Simulation summary

Crystal & Symmetry & Case & Method & Remark & Result \\
\hline
monoclinic Ga$_{2}$SeS & P2/m & - & PBEsol & - & d$_{min}$(Ga–first shell) 2.368 angstrom; maximum distance from Ga to its first-shell neighbors 2.523 angstrom \\
Hf4Ru3Co & Pmmm & - & WC & - & density of states within about 0.2 eV of the Fermi energy 0.530 states/eV per atom; near-E$_{F}$ spin polarization 24.82 %; maximum site-projected spin moment 0.611 μ_B \\
Ag2InSbSe4 & I-4m2 & +1% biaxial strain in the (001) plane & PBEsol & - & volume 22.5 Å³/atom \\
tetragonal Ga$_{4}$AlP$_{5}$ & I$\bar{4}$m2 & 4.5 GPa & TASK & - & strong-absorption onset (α = 10 μm⁻¹) 3.916 eV; R(589 nm) 24.26 %; n at 589 nm 2.941; optical constant k at λ = 589 nm 0.000; optical constant k at λ = 193 nm 3.023 \\
tetragonal CeAsSb & P4/nmm & - & r2SCAN & - & K$_{0}$ 74 GPa \\
orthorhombic Zr$_{3}$PbC & Cmcm & -1.6% equibiaxial strain in (010) & r2SCAN & - & density of states within about 0.2 eV of the Fermi energy 0.440 states/eV per atom; energy relative to the unstrained structure 5.265 meV/atom; average in-plane stress (tensile positive) -2.668 GPa \\
Mg3S2Te & P-3m1 & -1% uniaxial strain along [11-20] & PBEsol & - & energy relative to the unstrained structure 0.690 meV/atom; σ (uniaxial, tension positive) -1.032 GPa \\
tetragonal MgCuP & P4/nmm & - & PBEsol & - & formation energy from the elements -0.45 eV/atom \\
Hf2IrRhCo2Ga2 & P-4m2 & - & HSE06 & - & calculated bandgap 0.00 eV \\
trigonal HfMn$_{3}$Li$_{8}$ & P3m1 & - & MACE-MPA-0 (machine-learned potential) & not the ground state & lowest zone-center optical phonon frequency (negative if imaginary) -49.54 cm⁻¹ \\
rhombohedral Ga$_{4}$Al$_{3}$SbAs$_{6}$ & R3m & +2.25% [11$\bar{2}$0]/[0001] shear strain & r2SCAN & - & energy relative to the unstrained structure 1.435 meV/atom; shear stress σ$_{s}$ 0.863 GPa \\
monoclinic PbGe$_{3}$SSe$_{3}$ & Cm & under uniaxial strain of -2.25% in the [010] direction & WC & - & calculated bandgap 0.15 eV \\